Computed values

r2SCAN predicts that MoZn7 (space group #225) has an ε2^inter(3 eV) of 27 and an ε2^inter(5 eV) of 7.8.
HSE06 gives SrCaGe2N4 (space group I-4) a theoretical direct band gap of 3.88 eV and a theoretical band-gap energy (incl. SOC) of 3.88 eV.
r2SCAN gives VWB2 (space group Pmc21) a g(EF) of 0.44 per eV per atom.
r2SCAN+rVV10 gives Br11Na (space group #2) a theoretical bandgap energy of 1.82 eV.
r2SCAN gives In2Rh2Sn (space group #127) an ε2^inter(3 eV) of 11 and an ε2^inter(5 eV) of 12.
r2SCAN+rVV10 gives GeRbSnTe3 (space group #63) a DOS at EF with SOC of 0.18 per eV per atom.
r2SCAN gives FeZnAl2 (space group P4/mmm) a lightness (L*) of 79, a color coordinate a* of 2, a CIELAB b* of -1 and a C* (CIELAB color) of 2.
r2SCAN gives Ag12GaMg3 (space group #123) an electric field gradient Vzz at Ga of -0.56 ×10²¹ V/m², a (Vxx − Vyy)/Vzz at the Ga site of 0.00, an unsigned quadrupole coupling constant (QCC) of Ga of 2.31 MHz and a highest-frequency Ga NQR line of 1.16 MHz.
r2SCAN+U gives CoCr3O16P4 (space group #6) a distance to the convex hull of 34 meV per atom and a theoretical density of 3.81 g cm⁻³.
r2SCAN gives Pt3SnY (space group #107) an ε2^inter(0.5 eV) of 55, an ε2^inter(0.75 eV) of 32, an ε2^inter(1 eV) of 22, an ε2^inter(1.25 eV) of 26, an ε2^inter(1.5 eV) of 28 and an ε2^inter(2 eV) of 22.
r2SCAN+U predicts that FMnO3Sr2 (space group #129) has a bulk modulus of 116 GPa.
r2SCAN predicts that UCm2N4 (space group #55) has a number of electrons in occupied 5f states per curium atom of 7.1, an ε_5f − E_VBM (Cm, occupied states) of -1.83 eV, a N 2p orbital occupancy per atom of 3.8 and a centroid of the occupied N 2p PDOS (E_VBM = 0) of -2.22 eV.
r2SCAN gives CuMn2S4 (space group #227) a Cu 3d orbital occupancy per atom of 9.6, a mean energy of the filled copper 3d states measured from the Fermi level of -2.65 eV, a Mn 3d orbital occupancy per atom of 5.2, a mean energy of the filled manganese 3d states measured from the Fermi level of -3.82 eV, a S 3p orbital occupancy per atom of 4.8 and a mean energy of the filled sulfur 3p states measured from the Fermi level of -3.93 eV.
r2SCAN+rVV10 gives In3SbSe6 (space group #11) a theoretical bandgap energy of 0.78 eV.
r2SCAN gives K2O4SrTi (space group #31) an energy separation between the two highest valence bands of 0.00 eV.
r2SCAN gives Zr4Ni2S (space group C2/m) a C_abs/V of a small sphere in water (400–700 nm) of 16 μm²/μm³ and a C_abs/V of a small sphere in water (700–1350 nm) of 4.8 μm²/μm³.